First-principles data

[r2SCAN] Sc5CoPd4 (P4/mmm, no. 123): wavelength (dip in reflectance) = 420 nm, reflectance (dip in reflectance) = 30 %
[r²SCAN+U] Cu3V4O12 (Cm, no. 8): density = 5.16 g/cm³
[r²SCAN+SOC] MnIr6In5 (Cmmm): magnetic anisotropy constant = 0.84 MJ/m³, magnetic anisotropy energy = 1.0 meV per magnetic atom, magnetic anisotropy field = 7.4 T, magnetic hardness parameter = 3.57, bound on the energy product = 17 kJ/m³, spin magnetisation = 0.29 T
[HSE06] GaAlBi2 (R3m, no. 160): calculated band gap = 0.00 eV
[r2SCAN] Y2HfN3 (Immm): interband ε2 (0.5 eV) = 9.6, interband ε2 (0.75 eV) = 4.5, interband ε2 (1 eV) = 3.6, interband ε2 (1.25 eV) = 1.4, interband ε2 (1.5 eV) = 0.76, interband ε2 (2 eV) = 0.32
[r2SCAN] Sc2NiGeSi (C2/m, no. 12): mean Bader charge (Sc) = 1.52 e, mean Bader charge (Ni) = -0.79 e, mean Bader charge (Ge) = -1.57 e, mean Bader charge (Si) = -0.68 e
[r2SCAN] LiY3SiS7 (P6_3, no. 173): electrons per atom (filled shells, Y 4d) = 1.7, electrons per atom (filled shells, Si 3p) = 2.2, electrons per atom (filled shells, S 3p) = 4.8, band centre from the valence band top (filled shells, S 3p) = -2.14 eV
[r²SCAN+rVV10] C7H8BrCuNO (P-1, no. 2): net moment = 0.00 μB/atom